Calculated properties

1. hafnon (hafnium(IV) silicate), Ti interstitial migration, path: the lowest for long-range travel along one line, charge +4: GGA-PBEsol (remark: depends on the cell's size; a rival form or path lies close; not checked against measurements) activation volume for migration (positive when the barrier increases with pressure) 0.5 Å3, strain derivative of the migration barrier for biaxial strain in the (001) plane (tensile positive) -66 meV/%, smallest signed change in migration barrier per unit tensile strain over all orientations, uniaxial stress along [100] -97 meV/%, maximum strain derivative of the migration barrier over orientations, uniaxial stress along [100] (tensile strain positive) 34 meV/%
2. amorphous indium gallium zinc oxide with an atomic ratio of In:Ga:Zn = 2:3:1, O atom (bonded to 1 In and 2 Ga at 1.84 to 2.14 Å), sample 8, generated by quenching, no defect introduced: HSE06 on r2SCAN geometries (remark: such values missed their lab check; a learned potential made the glass) ¹⁷O QCC (C_Q) 5.66 MHz